Calculated properties

r2SCAN gives zinc blende ZnS doped with 25% Ca on the cation sites (stress-free, one quasi-random Zn36Ca12S48 cell) (remark: the same calculation in HSE06 missed its lab check) a theoretical band gap Eg (counting any defect levels) of 2.77 eV. HSE06 on r2SCAN+rVV10 geometries predicts that (Sr, W) co-doped monoclinic HfO2 (P21/c) with 6.25% Sr and 6.25% W on the cation sites (stress-free, one quasi-random Hf28Sr2W2O64 cell) (remark: not checked against measurements) has a theoretical band gap Eg (counting any defect levels) of 3.82 eV.